Computed values

According to r²SCAN, cesium potassium protactinium oxide (Cs2KPa2O7) (No. 139) has a ρλ product along the least favorable axis of 190 ×10⁻¹⁶ Ω m² and a spin polarization of the current of -48 %.
At the r²SCAN level, copper titanium oxide (CuTi2O5) (No. 15) shows an elastic tensor component C46 of 12.9 GPa.
According to r²SCAN, Mn2RuRh (P4/mmm) has a volume-normalized absorption cross section of a small nanosphere in water (400–700 nm) of 13 μm²/μm³ and a volume-normalized absorption cross section of a small nanosphere in water (700–1350 nm) of 3.9 μm²/μm³.
At the r²SCAN level, the La-Cu-Ga compound LaCuGa5 (No. 123) shows a NN Cu–Ga separation of 2.57 Å, a minimum Ga–Ga interatomic distance of 2.62 Å and a NN La–Ga separation of 3.10 Å.
According to r2SCAN+rVV10, lanthanum yttrium magnesium nitride (La2YMgN) (No. 123) has an ε″ (interband, 3 eV) of 6.8 and an ε″ (interband, 5 eV) of 4.6.
According to r²SCAN, HfZrCSb (P-6m2) has a calculated E_gap of 0.00 eV.
At the r2SCAN+rVV10 level, barium titanium sulfide (BaTi8S16) (No. 164) shows an average partial charge on barium by Bader partitioning of 1.58 e, an average partial charge on titanium by Bader partitioning of 1.83 e and an average partial charge on sulfur by Bader partitioning of -1.01 e.
According to r²SCAN, Na3(CO3)F (R-3c) has a 2p-projected electron count per C site in the occupied bands of 1.4, a band center ε_2p − E_VBM of occupied C states of -5.93 eV, a 2p-projected electron count per O site in the occupied bands of 4.9, a band center ε_2p − E_VBM of occupied O states of -2.98 eV, a 2p-projected electron count per F site in the occupied bands of 5.8 and a band center ε_2p − E_VBM of occupied F states of -2.99 eV.
At the HSE level, cesium samarium neptunium sulfide (Cs3Sm3NpS8) (No. 166) (remark: 4f levels left out) shows a calculated E_gap of 2.89 eV.
According to r²SCAN, BaScGa (P4/nmm) has a L* of 75, a redness (a*) of 0.00, a b* of 2 and a metric chroma C*ab of 2.
At the r2SCAN+U level, nickel gallium vanadium oxide (NiGa2VO6) (No. 15) shows an electric field gradient Vzz at Ni of -1.11 ×10²¹ V/m², an asymmetry parameter of the electric field gradient at Ni of 0.63, a magnitude of e²qQ/h at the Ni site of 4.35 MHz, a highest-frequency Ni NQR line of 2.32 MHz, an electric field gradient Vzz at Ga of -2.80 ×10²¹ V/m² and an asymmetry parameter of the electric field gradient at Ga of 0.65.
At the r²SCAN level, BaRh2IrGa4 (R-3m) shows a 5p-projected electron count per Ba site in the occupied bands of 5.9, a centre of gravity of the occupied Ba 5p states with respect to the Fermi energy of -13.62 eV, a 4d-projected electron count per Rh site in the occupied bands of 8.4, a centre of gravity of the occupied Rh 4d states with respect to the Fermi energy of -2.53 eV, a 5d-projected electron count per Ir site in the occupied bands of 8.1 and a centre of gravity of the occupied Ir 5d states with respect to the Fermi energy of -3.16 eV.